Formula & Space group & System & Theory & Remark & Result \\
\hline
alpha-nickel molybdate & - & ε_biax = +0.8% in the (100) plane & HSE & doubtful & electron effective mass 1.57 m_e \\
In2Au2Sn3 & I4/mmm & - & GGA-PBEsol & - & density of states within about 0.2 eV of the Fermi level 0.405 states/eV per atom \\
InB3NP3 & Pm & at 3 GPa & r²SCAN & - & lattice constant a 5.618 Å; lattice constant b 2.654 Å; lattice constant c 7.380 Å; density 4.054 g/cm³; mean distance to the nearest neighbour 1.872 Å; shortest distance from N to its first shell of neighbours 1.491 Å \\
Zr6CuGa2 intermetallic & P-62m & - & revTPSS & - & density of states within about 0.2 eV of the Fermi level 1.155 states/eV per atom \\